DFT results

Si dangling bond with two Si and one O back bonds near the Si(001)/HfSiO₄ interface, 0.7 Å into the Si from interface 1, the upper (001) face of Si against HfSiO4, total charge 0, reaction: Si• + H2O → Si-OH + H by LC-ωPBE (remark: one path at one site in one model; the released atom ends up bonded, not free; more than one step, with one saddle converged; not checked against measurements) => E_TS − E(DB⁰) − E(H₂O, gas) 0.70 eV
Ir(111) (clean surface), ordered monolayer of the alkyne C8H6 (R-C≡CH → RCC* + ½ H2, R = phenyl), 2-molecule cell, 4.49 molecules/nm² by rev-vdW-DF2 (remark: this kind of calculation missed its lab check; such changes were mostly too negative) => WF shift vs. uncoated substrate -2.48 eV
rock salt ZnO with Co on 4.17% of the cation sites, stress-free, one quasi-random Zn46Co2O48 cell by HSE06 on r2SCAN+rVV10 geometries (remark: this method missed its lab check) => computed bandgap energy (counting any defect levels) 2.50 eV
Mo-doped MgZnO₂ (Pmc2₁) with 3.12% of the Mg sites replaced by Mo (6.6×10²⁰ cm⁻³), ordered alloy, periodic array of neutral dopants, at the undoped r2SCAN lattice, site symmetry 1, no spin-orbit coupling by LAK on r2SCAN geometries (remark: not checked against measurements; another form is close in energy, and other methods may prefer it) => ΔE_VBM (doped minus undoped, host cores aligned) -0.014 eV, unfolded weight at the valence band edge E_v 91 %, Mo character at the top of the valence band 0.1 %, minority-spin VBM minus majority-spin VBM 0.005 eV, CBM shift upon doping, with host-core alignment -0.002 eV, Bloch character retained by the conduction band edge 78 %
diamond (C), iridium substitutional (IrC), charge 0, spin 1/2, about C3v symmetry, nucleus: C with 4 C at 1.52 to 1.55 Å, 4.01 Å from the atom with the most spin, mean of 3 alike by DFT-HSE06 => isotropic ¹³C hyperfine coupling constant 15.6 MHz, axial component b of the carbon-13 hyperfine tensor (A∥ = a + 2b) 1.41 MHz, integrated spin magnetization in the atom's Voronoi volume 0.011 electrons, s-orbital spin population in the atom's PAW sphere 0.002 electrons, p-orbital spin population in the atom's PAW sphere 0.006 electrons
α-cristobalite SiO₂(101) surface with 4.9 single silanol groups per nm², Ta atom (in C8H23N4Ta; bonded to 4 N, and to O of the surface) of the adsorbed product of the step O-Ta(NMe2)4* + H → O-Ta(NMe2)3(NMeCH2)* + H2 (earlier: Ta(NMe2)5 binds at O-H and loses NMe2 as HNMe2), adsorption density 0.61 nm⁻² by r2SCAN+rVV10 (remark: the product may have lower forms) => minimum Ta–N bond length 1.95 Å, largest bonded Ta–N distance 2.12 Å, d(Ta–O_surf) 2.00 Å, z coordinate relative to the highest non-hydrogen atom of the slab without adsorbate 2.0 Å
polar orthorhombic (Pca21) ZrO2 with Ti on 12.5% of the cation sites, clamped to the polar phase's (001) plane at +2% biaxial strain, in its own lowest orientation, one quasi-random Zr28Ti4O64 cell by r2SCAN+rVV10 => CN_eff(Ti) 5.5, mean bond length of titanium atoms 1.974 Å, CN_eff(Zr) 6.4, mean bond length of zirconium atoms 2.136 Å, CN_eff(O) 3.1, mean bond length of oxygen atoms 2.111 Å
monoclinic HfO2 [P21/c], In on Hf's site next to S on O's site, in its lowest form at each charge by DD-r2SCAN (remark: its two charges lie on unlike sites or axes; not checked against measurements) => transition level ε(+3/+1) measured from the VBM 2.20 eV, d(E_T − E_V)/dp, +3/+1 level -11 meV/GPa, pressure coefficient of E_C − ε(+3/+1) 19 meV/GPa
diamond-cubic Ge [Fd-3m], indium substitutional adjacent to an indium substitutional (InGe–InGe), spin-polarized, total moment 0 μB at charge state 0 and 1 μB at charge state -1 by DD-r2SCAN (remark: the pair isn't bound at some charges; such values missed their lab check) => reorganisation energy λ for q = 0, starting at the q = -1 equilibrium geometry 0.09 eV, Huang–Rhys factor S for relaxation in charge state 0 from the geometry of charge state -1 6.9, effective phonon energy ħΩ in charge state 0, along the 0/-1 configuration coordinate 14 meV, reorganisation energy λ for q = -1, starting at the q = 0 equilibrium geometry 0.12 eV, Huang–Rhys factor S for relaxation in charge state -1 from the geometry of charge state 0 7.4, effective phonon energy ħΩ in charge state -1, along the 0/-1 configuration coordinate 17 meV
rock-salt SrO with 4 Mg for Sr in 16 formula units, one quasi-random cell, stress-free, space group P1, pseudocubic axes a ≤ b ≤ c by DFT-PBEsol (remark: the same calculation in PBEsol on the r2SCAN+rVV10 structure missed its lab check) => high-frequency dielectric constant along a 3.82, bb component of the electronic dielectric tensor 3.82, ε_∞ along c 3.83
single Nb adatom at a close-packed step on the Cu(100) surface by transition-state theory on RPBE with r2SCAN+rVV10's prefactor (remark: the same calculation in r2SCAN+rVV10 missed its lab check on barriers; the adatom is metastable, as it's lower once it enters or rearranges the surface; functionals disagree on its spin) => per-path rate constant for interlayer hopping down the step at 25 °C 1.2e-06 s⁻¹, per-path rate constant for interlayer hopping down the step at 100 °C 0.0063 s⁻¹, per-path rate constant for interlayer hopping down the step at 250 °C 110 s⁻¹, per-path rate constant for interlayer hopping down the step at 400 °C 24000 s⁻¹
V₂AlC [P6₃/mmc], bismuth diffusion by exchange with a vacancy, Al-site substitutional–vacancy pair, vacancy also on the Al site by RPBE on r2SCAN geometries (remark: not checked against measurements; may not be converged with the cell's size) => solute–vacancy binding energy (positive = attractive) 0.62 eV